Calculated properties

Within r2SCAN+rVV10, trigonal ZnAl₂SnO₆ (P-3m1) (remark: doubtful: it includes the strain energy of another functional's geometry) is found to have an enthalpy of formation of -2.44 eV per atom.
L12 zirconium trialuminide (Pm-3m) (under 12 GPa pressure) was studied in r2SCAN, where its DOS near E_F (about ±0.2 eV) equals 0.400 states/eV per atom and its average band velocity magnitude at E_F equals 7.788 10⁵ m/s.
Cu2SiSeTe2 (Cmc21) was studied in PBEsol (remark: doubtful: the gap is so narrow that the bands may be inverted), where its harmonic mean of the directional hole effective masses equals 0.469 mₑ.
Within r2SCAN, monoclinic Sr₂ThLi₂S₅ (C2/m) is found to have a lowest Γ-point phonon frequency excluding acoustic modes (imaginary reported as negative) of 67.75 cm⁻¹, an ε_∞ (isotropic average) of 4.869 and a static refractive index n(0) averaged over directions of 2.207.
Within r2SCAN, hexagonal GaB₂ (P6/mmm) is found to have a lattice parameter a of 3.054 Å, a unit-cell parameter c of 3.474 Å, a calculated density of 5.405 g/cm^3, a mean nearest-neighbor separation of 2.001 Å and an average distance between Ga and its 12 nearest neighbours of 2.475 Å.
rhombohedral ScFBrI (R3m) was studied in BEEF-vdW (remark: doubtful), where its harmonic mean of the directional hole effective masses equals 0.668 mₑ.
orthorhombic Cs₂Co₄Se₃S (Amm2) was studied in SevenNet-l3i5 (machine-learned potential) (remark: without LO-TO splitting), where its maximum zone-center phonon frequency (no LO-TO splitting) equals 297 cm⁻¹.
Within SCAN, hexagonal Ti₂Se (P6₃/mmc) is found to have an enthalpy of formation of -0.80 eV per atom.
tetragonal Ca₃MgCu₂ (P4/mmm) ((100)-plane biaxial strain: -1%) was studied in r2SCAN+D3(BJ), where its DOS near E_F (about ±0.2 eV) equals 0.775 states/eV per atom, its strain energy E_s equals 0.927 meV per atom and its direction-averaged in-plane stress σ_ip (positive for tension) equals -0.611 GPa.
monoclinic Li₃H₃I₂ClBr₃ (Cm) was studied in HSE06, where its calculated bandgap equals 5.00 eV.
rhombohedral Ti₂AuC (R3m) was studied in optPBE-vdW, where its enthalpy of formation equals -0.70 eV per atom.
Within r2SCAN, AlGa3AsSb3 (Pmm2) is found to have a lowest Γ-point phonon frequency excluding acoustic modes (imaginary reported as negative) of 57.15 cm⁻¹.
Within r2SCAN, LaAlSeS (Pm) is found to have a mean atomic volume of 23.9 Å³/atom.
Within r2SCAN, cubic Gd₃ScO (Pm-3m) ((001)-plane biaxial strain: -2.4%) (remark: not the ground state; without LO-TO splitting) is found to have a maximum zone-center phonon frequency (no LO-TO splitting) of 305 cm⁻¹.
Within MACE-MPA-0+D3(BJ) (machine-learned potential), tetragonal GaVO₄ (gallium vanadate) (I-4) is found to have a compression modulus of 12 GPa.
ScAuAg (I4mm) (-1% uniaxial strain along [110]) was studied in r2SCAN, where its lattice parameter a equals 3.521 Å, its unit-cell parameter c equals 8.852 Å, its calculated density equals 10.59 g/cm^3, its mean nearest-neighbor separation equals 2.862 Å, its shortest bond length from Au to its first coordination sphere equals 2.841 Å and its maximum first-shell Au–neighbour separation r_max equals 3.035 Å.